DFT results

formula; symmetry; case; method; minimum interatomic distance r_min for Al-Al pairs [Å]; closest Al···Ni contact [Å]; minimum interatomic distance r_min for Ni-Ni pairs [Å]
trinickel aluminide; Pm-3m; random distribution of aluminum vacancies, defect site fraction 5.8/100 overall, 23% on Al sites, spin-polarized with FM initial guess; DFT-PBEsol; 3.37; 2.41; 2.33